Computed values

At the SG4 level, Ba2Ag2Cd2S5 (C2/m, no. 12) shows a mean electron mass of 0.22 electron masses.
According to DFT-PBEsol, Rb2PdF3I (Amm2) has a mean electron mass of 0.99 electron masses.
According to DFT-PBEsol, K2TiTeO6 (Fm-3m, no. 225) has a mean electron mass of 0.43 electron masses.
At the TPSS level, Cd3HgSSeTe2 (Cm) shows a mean electron mass of 0.04 electron masses.
At the mTASK level, LiGaC (F-43m, no. 216) shows a mean electron mass of 0.27 electron masses.
At the DFT (LDA) level, NaLi2AgSr2S4 (Cm) shows a mean electron mass of 0.25 electron masses.
At the r2SCAN+rVV10 level, Sr3Ca3SiS8 (R-3m, no. 166) shows a mean electron mass of 0.39 electron masses.
At the DFT-r2SCAN level, MnZn3Se4 (P-42m, no. 111) shows a mean electron mass of 0.17 electron masses.
At the AM05 level, Ba3S2Se (P-3m1, no. 164) shows a mean electron mass of 0.40 electron masses.
At the DFT-r2SCAN level, BeGa2Te3Se (P1, no. 1) (remark: doubtful) shows a mean electron mass of 0.25 electron masses.
At the DFT-r2SCAN level, Na2Pb2Se3 (C2/m) shows a mean electron mass of 0.48 electron masses.
At the DFT (LDA) level, ZnIn2GeO6 (R3, no. 146) shows a mean electron mass of 0.19 electron masses.
At the DFT (LDA) level, Sr2PbS3 (P-3m1) shows a mean electron mass of 0.29 electron masses.
According to rMS-RPBEl, Sr2AuAs (R-3m, no. 166) has a mean electron mass of 0.26 electron masses.
According to SOGGA, BeHg3TeS3 (R3m, no. 160) has a mean electron mass of 0.08 electron masses.
At the HISS level, Cd4STeSe2 (Pc, no. 7) shows a mean electron mass of 0.14 electron masses.
At the WC level, ordered ZnS0.4Te0.6 (I-4m2, no. 119) shows a mean electron mass of 0.11 electron masses.
At the DFT (LDA) level, LaBiO2Te (I4mm, no. 107) shows a mean electron mass of 0.17 electron masses.
At the DFT-HSE06 level, Ra2MgSeO6 (Fm-3m, no. 225) shows a mean electron mass of 0.31 electron masses.
According to r2SCAN+rVV10, Ga4TeSe2S (Cm) has a mean electron mass of 0.19 electron masses.
At the rVV10 level, InFBrI (R3m, no. 160) shows a mean electron mass of 0.10 electron masses.
According to vdW-DF3-opt1, MgZnRb2F6 (Fm-3m, no. 225) has a mean electron mass of 0.49 electron masses.
According to HISS, In3BP3As (Cm, no. 8) has a mean electron mass of 0.18 electron masses.
At the DFT-r2SCAN level, HfNF (R-3m, no. 166) shows a mean electron mass of 0.95 electron masses.